Simulation summary

[AMSET without the carriers' screening of phonons (r²SCAN's bands fitted to HSE06's, with spin-orbit coupling)] AgZnGaTe3 (Cm): S (AMSET, n_e = 10¹⁹ cm⁻³, T = 600 K) = -215 μV K⁻¹, Fröhlich scattering rate for electrons in the pristine material at 600 K = 37.3 per ps, POP share of the total electron scattering rate at 600 K (pure crystal) = 87 %